{"formula": "HfTi2Ir5", "sg": "Amm2", "case": "(111) surface, sites: 2", "xc": "RPA, on RPBE's structures", "CO adsorption energy E_ads calculated within the random-phase approximation (RPA) [eV]": -2.69}